Simulation summary

Calculations on copper replacing zinc in pyrite-type O2Zn (1 in 16) with PET-OMat-S (machine-learned potential) yield a substitution energy of 1.9 eV.